## tetragonal TlKCl4 in No. 88
r²SCAN and r²SCAN+rVV10 results
high-frequency dielectric constant: 2.99
ionic contribution to the dielectric constant: 5.44
optical index n: 1.73
birefringence Δn: 0.016
reflectance R (hν < Eg): 0.072
electronic contribution to the polarizability: 16.8 Å³ per formula unit

## monoclinic MnCoCa3O6 in No. 15
HSE results
high-frequency dielectric constant: 4.30
optical index n: 2.07
birefringence Δn: 0.147
reflectance R (hν < Eg): 0.122
electronic contribution to the polarizability: 15.9 Å³ per formula unit

## triclinic Al2MgSi6O16 in No. 1
r²SCAN results
high-frequency dielectric constant: 2.28
ionic contribution to the dielectric constant: 2.25
optical index n: 1.51
birefringence Δn: 0.012
reflectance R (hν < Eg): 0.041
electronic contribution to the polarizability: 24.6 Å³ per formula unit

## Y(SeO3)F in P21/c
HSE results
high-frequency dielectric constant: 3.23
optical index n: 1.80
birefringence Δn: 0.151
reflectance R (hν < Eg): 0.081
electronic contribution to the polarizability: 8.24 Å³ per formula unit

## layered double perovskite CdBi2Cs4Cl12
HSE results
high-frequency dielectric constant: 3.16
optical index n: 1.78
birefringence Δn: 0.002
reflectance R (hν < Eg): 0.078
electronic contribution to the polarizability: 60.5 Å³ per formula unit

## orthorhombic RbLiB2H8 in No. 36
HSE results
high-frequency dielectric constant: 2.42
optical index n: 1.55
birefringence Δn: 0.022
reflectance R (hν < Eg): 0.047
electronic contribution to the polarizability: 9.59 Å³ per formula unit

## FeAs2O6 in C2/m
HSE results
high-frequency dielectric constant: 3.75
optical index n: 1.94
birefringence Δn: 0.152
reflectance R (hν < Eg): 0.102
electronic contribution to the polarizability: 10.5 Å³ per formula unit

## Fe-1212 (FeCu2YSr2O7) in No. 46
HSE results
high-frequency dielectric constant: 4.37
optical index n: 2.09
birefringence Δn: 0.105
reflectance R (hν < Eg): 0.125
electronic contribution to the polarizability: 21.3 Å³ per formula unit

## monoclinic MnCaF5 in No. 15
r²SCAN+U and HSE06 results
high-frequency dielectric constant: 2.16
ionic contribution to the dielectric constant: 3.65
optical index n: 1.47
birefringence Δn: 0.058
reflectance R (hν < Eg): 0.036
electronic contribution to the polarizability: 6.76 Å³ per formula unit

## ZrV2Se4 in Cm
HSE results
high-frequency dielectric constant: 9.93
optical index n: 3.15
birefringence Δn: 0.195
reflectance R (hν < Eg): 0.269
electronic contribution to the polarizability: 26.4 Å³ per formula unit

## monoclinic Al3LaCaO7 in No. 4
HSE results
high-frequency dielectric constant: 3.01
optical index n: 1.73
birefringence Δn: 0.010
reflectance R (hν < Eg): 0.072
electronic contribution to the polarizability: 15.0 Å³ per formula unit

## tetragonal SnCrBa2O6 in No. 139
r²SCAN+U and PBEsol+U results
high-frequency dielectric constant: 6.55
ionic contribution to the dielectric constant: 22.3
optical index n: 2.56
birefringence Δn: 0.208
reflectance R (hν < Eg): 0.192
electronic contribution to the polarizability: 20.3 Å³ per formula unit

## β-V2Cu2O7
HSE results
high-frequency dielectric constant: 4.11
optical index n: 2.03
birefringence Δn: 0.210
reflectance R (hν < Eg): 0.115
electronic contribution to the polarizability: 17.8 Å³ per formula unit
experimental value: refractive index = 2.055 (β, at 589 nm)

## orthorhombic AlScSr2Se5 in No. 36
HSE results
high-frequency dielectric constant: 5.73
optical index n: 2.39
birefringence Δn: 0.078
reflectance R (hν < Eg): 0.169
electronic contribution to the polarizability: 33.6 Å³ per formula unit

## YBi2O4Cl in P4/mmm
r²SCAN results
high-frequency dielectric constant: 5.06
ionic contribution to the dielectric constant: 19.1
optical index n: 2.25
birefringence Δn: 0.148
reflectance R (hν < Eg): 0.148
electronic contribution to the polarizability: 18.4 Å³ per formula unit

## monoclinic RhSr8Si2O14 in No. 5
r²SCAN and HSE06 results
high-frequency dielectric constant: 3.46
optical index n: 1.86
birefringence Δn: 0.028
reflectance R (hν < Eg): 0.090
electronic contribution to the polarizability: 39.1 Å³ per formula unit
frequency of the highest polar LO mode: 973 cm⁻¹